Computed values

KInSb2 (P42/mnm) / HSE06 / calculated bandgap energy 0.86 eV